Calculated properties

With r2SCAN+rVV10, we obtain for K2VO2S [No. 63] (remark: the magnetic order is undecided) a largest local moment of 0.86 μB, a saturation magnetic polarisation Js of 0.11 T and an energy advantage of parallel spin alignment over the best alternative arrangement of 0.0 meV per magnetic atom.